We ran r²SCAN+rVV10 on YAgSe2 [R-3m, No. 166] and found that its calculated electronic band gap is 1.85 eV.
When SrSnSe2 [P4/mmm, No. 123] is calculated with hybrid DFT (HSE06), the calculated electronic band gap is 0.28 eV.
When Cr(O2)F4 [P-1] is calculated with r²SCAN+rVV10, the density-of-states mass of conduction electrons is 12 m_0, the effective DOS Nc (T = 300 K) is 1.1e+21 per cm³, the gap to the next-higher conduction band in the same spin channel is 1.72 eV, the effective mass of holes is 11 m_0, the DOS effective mass m*_DOS (holes) is 20 m_0 and the hole effective density of states (Nv) at 300 K is 2.2e+21 per cm³.
When Pt2Ag3Au3 [Immm] is calculated with DFT (r2SCAN), the Pt–Au nearest-neighbor distance is 2.83 Å, the Pt–Ag nearest-neighbor distance is 2.84 Å and the Ag–Au nearest-neighbor distance is 2.87 Å.
When KLiRhF5 [C2/c, No. 15] is calculated with hybrid DFT (HSE06), the calculated electronic band gap is 3.54 eV.
When Ba3CmSe7 [Imm2] is calculated with r²SCAN+rVV10, the smallest selenium–selenium separation d_min is 2.36 Å, the minimum Cm–Se interatomic distance is 2.94 Å and the Ba–Se nearest-neighbor distance is 3.26 Å.
We ran DFT (r2SCAN) on IrCuAu [P4/nmm, No. 129] (remark: metallic, and in good metals electrons carry most of the heat) and found that its Pugh ratio (K/G) is 3.22, its longitudinal wave velocity is 4.03 km s⁻¹, its transverse speed of sound is 1.89 km s⁻¹, its average speed of sound is 2.13 km s⁻¹, its T_Debye is 260 K and its minimum phonon thermal conductivity is 0.73 W m⁻¹ K⁻¹.
When Ag2ZnF8 [P21/c, No. 14] is calculated with DFT (r2SCAN), the Ag–F nearest-neighbor distance is 1.91 Å and the Zn–F nearest-neighbor distance is 1.98 Å.
When Tl2Np2ZrSe6 [C2/m] is calculated with r²SCAN+rVV10, the me* along b is 0.23 m_0, the electron mass 3° off the a-axis is 0.81 m_0 and the electron effective mass in a direction tilted 3 degrees from the perpendicular to the ab plane is 2.6 m_0.
We ran hybrid DFT (HSE06) on LiAgCuBr4 [Imma, No. 74] and found that its calculated smallest direct band-gap energy Eg,dir is 1.43 eV.
When Mg2Rh4GaSn [P4/mmm] is calculated with DFT (r2SCAN), the interband ε2 at 3 eV is 11 and the interband ε2 at 5 eV is 10.
We ran DFT (r2SCAN) on NiCu5Zn2 [Pbam] and found that its reflectivity (450 nm) is 61 %, its reflectivity (550 nm) is 71 %, its reflectivity (633 nm) is 73 % and its reflectivity (650 nm) is 73 %.
When Nb2Co4P3 [P-62m] is calculated with DFT (r2SCAN) (remark: metallic, and in good metals electrons carry most of the heat), the Pugh ratio (K/G) is 1.98, the longitudinal wave velocity is 7.21 km s⁻¹, the transverse speed of sound is 3.96 km s⁻¹, the average speed of sound is 4.42 km s⁻¹, the T_Debye is 573 K and the minimum phonon thermal conductivity is 1.6 W m⁻¹ K⁻¹.
When SrTiTaIr2 [I-4m2, No. 119] is calculated with DFT (r2SCAN), the heat of formation is -0.64 eV/atom.
When NaAsTeO6 [P-31c, No. 163] is calculated with hybrid DFT (HSE06), the calculated smallest direct band-gap energy Eg,dir is 4.97 eV, the bandgap calculated with spin–orbit coupling (SOC) is 4.77 eV and the calculated direct gap Eg,dir with spin-orbit coupling included is 4.96 eV.
When YCoAl [Pnma, No. 62] is calculated with DFT (r2SCAN), the average Bader volume per Y atom is 16.1 Å3, the average Bader volume per Co atom is 24.2 Å3 and the average Bader volume per Al atom is 14.8 Å3.
When ThB2O5 [C2/c, No. 15] is calculated with DFT (r2SCAN), the VB1–VB2 splitting is 0.00 eV.
When CuPtAsO6 [C2/c, No. 15] is calculated with r²SCAN+U, the heat of formation is -0.91 eV/atom.
We ran DFT (r2SCAN) on Cd5O4(OH)2 [P-3m1, No. 164] and found that its r²SCAN bandgap excluding SOC is 0.55 eV.
We ran DFT (r2SCAN) on Sr2Ir4Ga3Sn [P-4m2, No. 115] and found that its spectral width of the indefinite-permittivity range is 0.00 eV and its average interband ε₂ between 800 and 2500 nm is 29.
When Ba3SrMg2Si4O14 [Cm, No. 8] is calculated with r²SCAN shifted to the HSE06 gap, the refractive index for 589 nm light polarised parallel to the a-axis is 1.66, the n (E ∥ b, λ = 589 nm) is 1.66 and the refractive index at 589 nm for light polarized along c is 1.68.
When TiTaCAs [P-3m1, No. 164] is calculated with DFT (r2SCAN), the 3d orbital population per Ti atom (occupied states) is 2.8, the band center ε_3d − EF of occupied Ti states is -2.72 eV, the 5d orbital population per Ta atom (occupied states) is 3.9, the 2p orbital population per C atom (occupied states) is 3.4, the band center ε_2p − EF of occupied C states is -4.26 eV and the 4s orbital population per As atom (occupied states) is 1.6.
When Sr2PdPt3Sb4 [P-4m2, No. 115] is calculated with DFT (r2SCAN), the average Bader volume per Sr atom is 19.3 Å3, the average Bader volume per Pd atom is 21.6 Å3, the average Bader volume per Pt atom is 26.2 Å3 and the average Bader volume per Sb atom is 23.8 Å3.
We ran DFT (r2SCAN) on V2Co9Al [P4/mmm, No. 123] and found that its average Bader volume per V atom is 9.1 Å3, its average Bader volume per Co atom is 12.1 Å3 and its average Bader volume per Al atom is 5.1 Å3.